Computed values

* KLaSn2O6 (P4/mmm), +2% uniaxial strain along [001], other dimensions held: DFT (PBEsol) (remark: doubtful) hole mass (harmonic mean over directions) 2.082 m_e, energy relative to the unstrained cell 4.666 meV/atom
* Ge1 Si3 (#31), +0.75% biaxial strain in the (001) plane: GFN1-xTB (tight binding) hole mass (harmonic mean over directions) 0.259 m_e, energy relative to the unstrained cell 0.980 meV/atom, mean in-plane stress, positive in tension 0.919 GPa
* Hf1 Mg1 O3 (#99), on the lattice of MgTiO3: PBE+D3(BJ) (remark: doubtful) hole mass (harmonic mean over directions) 1.472 m_e
* Al1 N1 O4 (#154): DFT (PBEsol) (remark: doubtful) hole mass (harmonic mean over directions) 5.736 m_e
* Hf1 O6 Pb2 Zr1 (#107): DFT (PBEsol) hole mass (harmonic mean over directions) 0.562 m_e
* sarcopside-type Ni3P2O8 (#14), +3% uniaxial strain along [010]: DFT (PBEsol) (remark: doubtful) hole mass (harmonic mean over directions) 1.855 m_e
* Ge3 Mg1 O4 (#38): revPBE hole mass (harmonic mean over directions) 1.408 m_e
* B1 Be2 F2 O3 Rb1 (#155), -3% uniaxial strain along [0001]: DFT (LDA) hole mass (harmonic mean over directions) 2.613 m_e
* NaLaTi2O6 (Fm-3m): DFT (PBE) (remark: doubtful) hole mass (harmonic mean over directions) 1.370 m_e
* As2 Ge2 Te5 (#164), +2% uniaxial strain along [11-20]: rev-vdW-DF2 (remark: doubtful: the gap is so narrow that the bands may be inverted) hole mass (harmonic mean over directions) 0.160 m_e
* GaAlO3 (Cm), at 3 GPa: PBEsol+D3(BJ) (remark: doubtful) hole mass (harmonic mean over directions) 3.443 m_e
* Ge3 Na1 P3 (#26), -3% biaxial strain in the (001) plane, other dimensions held: DFT (PBE) (remark: doubtful) hole mass (harmonic mean over directions) 1.164 m_e
* Al1 In1 N4 Sc2 (#166): DFT (PBE) hole mass (harmonic mean over directions) 0.634 m_e
* In1 O3 P1 (#160): rev-vdW-DF2 hole mass (harmonic mean over directions) 0.956 m_e, shear modulus (Hill average) 29.11 GPa, Young's modulus (Hill average) 78.51 GPa, elastic constant C11 145.6 GPa, elastic constant C12 41.60 GPa, elastic constant C13 54.97 GPa
* NaMnO2 (P-1), at 4.5 GPa: r²SCAN+rVV10 (remark: doubtful) hole mass (harmonic mean over directions) 3.609 m_e
* Mg2 O3 Zn1 (#156), -0.8% biaxial strain in the (0001) plane: mBJ hole mass (harmonic mean over directions) 1.447 m_e